formula & case & functional & remark & segregation energy from a substitutional site in bulk Rh (negative if bound) (most stable site) [eV] \\
\hline
sigma-5 (310)[001] symmetric tilt grain boundary in fcc Rh with Cr impurity & 0.91 nm² per solute atom & r²SCAN & this method missed its lab check & -0.09 \\